Computed values

Crystal  Space group  Functional  Remark  Result
PbHg2S2I2  P4/mbm  r²SCAN+rVV10 shifted to the HSE06 gap  -  refractive index n (λ → ∞) 2.68; high-frequency dielectric constant 7.16; refractive index at 589 nm 2.94; zero-frequency electronic birefringence Δn(0) 0.082; Δn at 589 nm 0.082; direct absorption edge (α = 1 μm⁻¹) 2.76 eV
Fe5Rh  C2/m  DFT-r2SCAN  metallic, and in good metals electrons carry most of the heat  ratio of bulk to shear moduli (K/G) 2.19; longitudinal sound velocity 5.98 km s⁻¹; transverse sound velocity 3.19 km s⁻¹; average speed of sound 3.56 km s⁻¹; Debye temperature θD 459 K; theoretical minimum κL 1.3 W/(m·K)
B4 Gd1 O12 Sc3  P-1  DFT-r2SCAN  -  net magnetization 0.3 Bohr magnetons per atom
V4MoRu3  Pmmm  DFT-r2SCAN  -  ΔHf -0.3 eV per atom
Cl4 Cs2 F2 Pu1  C2/m  r²SCAN+U  -  energy above the convex hull 28 meV per atom; calculated density 4.24 g/cc
La1 O6 Pt1 Sr2  Fm-3m  DFT-r2SCAN  -  free-carrier plasma energy without interband screening 1.83 eV; lowest volume plasmon energy Ep 0.89 eV; optical transparency window width ΔE above the plasmon 0.78 eV; fraction of incident sunlight absorbed by an opaque specimen 83 %; visible light transmittance of a 10 nm film 92 %; interband ε2 averaged over 800–2500 nm 0.30
Cr1 F6 Mo1  R-3  r²SCAN+U  -  electron density-of-states effective mass 6.1 m0; 300 K effective density of conduction-band states NC 3.8e+20 cm^-3; energy separation to the next conduction band of the same spin 0.00 eV; energy separation to the opposite-spin conduction band minimum 0.74 eV; mh* 13 m0; hole DOS effective mass 14 m0
Br6 Li1 Sc1 Sr1  P-31c  r²SCAN+rVV10  -  ab-plane hole mass 14 m0; hole effective mass along c 1.2 m0
Na2MnCl5  Cmcm  r²SCAN+U+rVV10 shifted to the HSE06 gap  -  refractive index n (λ → ∞) 1.77; high-frequency dielectric constant 3.14; refractive index at 589 nm 1.88; zero-frequency electronic birefringence Δn(0) 0.226; Δn at 589 nm 0.348; direct absorption edge (α = 1 μm⁻¹) 2.68 eV
Ir1 Pd3 Sc2 Sn4  P-4m2  DFT-r2SCAN  -  mean Sc Bader volume 13.7 Å3; mean Pd Bader volume 23.3 Å3; mean Ir Bader volume 23.3 Å3; mean Sn Bader volume 21.7 Å3
Fe1 Sc4 Zn1  C2/c  DFT-r2SCAN  elastically unstable  calculated density 4.05 g/cc
Ca1 Sr3 Zn2  P4/mmm  DFT-r2SCAN  -  shear modulus G 14.7 GPa; tensile modulus 35.7 GPa; transverse contraction ratio 0.22; calculated density 3.37 g/cc; bulk modulus 21.1 GPa; universal anisotropy index A^U 0.08
K3HgMn2Cl9  P-3m1  r²SCAN+U+rVV10  -  dNN(Mn–Cl) 2.49 Å; dNN(Hg–Cl) 2.62 Å; dNN(K–Cl) 3.57 Å
B2 Ba2 Be2 O7  P-6c2  DFT-HSE06  -  calculated VBM–CBM gap 5.6 eV
Mn1 S5 Sr2 Y1  Cmc2_1  DFT-r2SCAN  -  electron effective mass m* 2.90 m0
Cs1 K1 Pd1 Te2  Imm2  r²SCAN+rVV10  -  electron effective mass m* 0.59 m0
Cs2 F6 Na1 Ru1  Fm-3m  DFT-r2SCAN  -  calculated VBM–CBM gap 0.9 eV
Cl4 Fr2 Pb1  I4/mmm  DFT-HSE06  -  calculated min. direct gap 3.31 eV; calculated E_gap with SO coupling 2.37 eV; calculated minimum direct band gap with spin-orbit coupling 2.37 eV
Ag6 Au1 Ge1  Amm2  DFT-r2SCAN  -  free-carrier plasma energy without interband screening 5.60 eV; minimum unscreened plasma energy over polarizations 4.99 eV; −ε1/ε2 at 633 nm 1.2; fraction of incident sunlight absorbed by an opaque specimen 23 %; visible light transmittance of a 10 nm film 28 %; spectral width of the hyperbolic regime 0.00 eV
ZrTa2  P63/mmc  DFT-r2SCAN  -  absorption cross section per particle volume (C_abs/V) for a small sphere immersed in water, 400 to 700 nm 10 μm²/μm³; absorption cross section per particle volume (C_abs/V) for a small sphere immersed in water, 700 to 1350 nm 4.4 μm²/μm³
Be2 O7 Ra1 Si2  Pmn2_1  DFT-HSE06  -  calculated VBM–CBM gap 7.3 eV
B6 Ge2 O16 Sr3  P-1  DFT-r2SCAN  -  germanium 4s occupation number per atom 0.6; germanium 4s band centre (filled states only, valence band top at zero) -8.04 eV; germanium 4p occupation number per atom 1.0; germanium 4p band centre (filled states only, valence band top at zero) -4.75 eV; boron 2p occupation number per atom 1.1; boron 2p band centre (filled states only, valence band top at zero) -5.10 eV
Gd5 I3 O10 Te2  C2/m  DFT-r2SCAN  -  ΔE to next VB (same spin) 0.22 eV
Cu3 Ho1 Mn4 O12  Im-3  DFT-HSE06  4f levels left out  calculated band gap in one spin channel 3.35 eV
Ti1 Zn5  Cmmm  DFT-r2SCAN  -  Zn–Zn nearest-neighbor distance 2.57 Å; dNN(Ti–Zn) 2.69 Å
Bi1 Pd8 Se2  P-1  DFT-r2SCAN  -  plasma energy 3.18 eV; Fermi-surface rms average of vF 3.82 ×10⁵ m/s; interconnect figure of merit ρλ 19.7 ×10⁻¹⁶ Ω m²; smallest principal plasma frequency 2.82 eV; largest principal plasma frequency 3.59 eV; ρ × λ (best axis) 15.4 ×10⁻¹⁶ Ω m²
K3HCl2  P-3m1  r²SCAN with spin–orbit coupling  -  spin-splitting energy ΔE (VB) 0.00 meV; valence-band spin-splitting coefficient α 0.00 eV Å; spin splitting of the conduction band 0.00 meV; SOC-induced spin-splitting parameter α (conduction band) 0.00 eV Å
As4 Mg1 Sn2 Zn1  I-4  GW (G0W0 from r²SCAN)  -  calculated VBM–CBM gap 1.0 eV
Ag1 Ge1 Sr1  P-6m2  DFT-r2SCAN  -  absorption cross section per particle volume (C_abs/V) for a small sphere immersed in water, 400 to 700 nm 23 μm²/μm³; absorption cross section per particle volume (C_abs/V) for a small sphere immersed in water, 700 to 1350 nm 10 μm²/μm³
In1 Pa1 Se3  Cmcm  r²SCAN+rVV10 shifted to the HSE06 gap  -  na(589 nm) 4.06; nb(589 nm) 3.80; index of refraction along c at a wavelength of 589 nm 3.98
Au8 Ca1  I4/mmm  DFT-r2SCAN  -  free-carrier plasma energy without interband screening 6.05 eV; minimum unscreened plasma energy over polarizations 5.72 eV; −ε1/ε2 at 633 nm 1.6; fraction of incident sunlight absorbed by an opaque specimen 25 %; visible light transmittance of a 10 nm film 47 %; spectral width of the hyperbolic regime 0.00 eV
Ta14WSn  Cmmm  DFT-r2SCAN  -  mean Ta Bader volume 17.6 Å3; mean W Bader volume 20.6 Å3; mean Sn Bader volume 20.9 Å3